DFT results

Calculations on rhombohedral ordered BaTe₀.₅S₀.₅ (R3m) with r2SCAN+rVV10 yield a theoretical smallest direct gap of 2.20 eV and a theoretical electronic band gap Eg with SOC included of 1.72 eV.
Calculations on tetragonal ordered Mg₀.₅Zn₀.₅Cu₂Al (P4/mmm) with r2SCAN meta-GGA yield a formation enthalpy of -0.17 eV/atom.
Calculations on orthorhombic SmGaSb₂ (C222₁) with r2SCAN+rVV10 yield an ε2^inter(3 eV) of 18 and an ε2^inter(5 eV) of 8.9.
With r2SCAN meta-GGA, we obtain for LiTi3N4 (Cmmm) an average volume of lithium atoms by Bader partitioning of 2.7 Å3, an average volume of titanium atoms by Bader partitioning of 7.4 Å3 and an average volume of nitrogen atoms by Bader partitioning of 12.3 Å3.
With r2SCAN+U, we obtain for triclinic Tl₅Np₂Cl₁₂ (P1) a formation enthalpy of -1.61 eV/atom.
With r2SCAN+rVV10, we obtain for monoclinic K₂PaUSe₄ (P2/m) a N(EF) of 0.35 per eV per atom.
With r2SCAN+U, we obtain for triclinic SrCaV(PO₄)₂ (P1̄) a zz component of the Sr electric-field-gradient tensor in its principal axis system of 6.09 ×10²¹ V/m², a ηQ(Sr) of 0.97, a modulus of the strontium nuclear quadrupole coupling e²Qq/h of 44.9 MHz, a highest nuclear quadrupole resonance frequency of strontium of 6.88 MHz, a zz component of the Ca electric-field-gradient tensor in its principal axis system of -2.41 ×10²¹ V/m² and a ηQ(Ca) of 0.29.
With r2SCAN meta-GGA, we obtain for monoclinic Y₃NiPd₂ (P2₁/m) a N(EF) of 0.68 per eV per atom.
With r2SCAN meta-GGA, we obtain for V2Ru5Ir (Cm) an average Bader charge of V of 1.17 e, an average Bader charge of Ru of -0.32 e and an average Bader charge of Ir of -0.74 e.
With r2SCAN meta-GGA, we obtain for orthorhombic BaZn₅ (Cmcm) (remark: metallic, and in good metals electrons carry most of the heat) an electronic thermal conductivity from the Wiedemann–Franz law at 300 K of 22 W/m·K, a B/G ratio of 1.72, a vl of 3.95 km s⁻¹, a S-wave velocity VS of 2.26 km s⁻¹, an average sound velocity of 2.51 km s⁻¹, a Debye temperature TD of 277 K and an amorphous limit of the lattice thermal conductivity of 0.65 W/m·K.
Calculations on Rb3TbY2Te6 (C2/m) with r2SCAN+rVV10 yield a me*[100] of 0.43 mₑ, an electron mass parallel to the b-axis of 0.43 mₑ and an out-of-plane (⊥ ab) electron effective mass m* of 0.72 mₑ.
With r2SCAN meta-GGA, we obtain for rhombohedral CaMgAg₄Zn₂ (R3̄m) a ρλ product along the least favorable axis of 14.7 ×10⁻¹⁶ Ω m².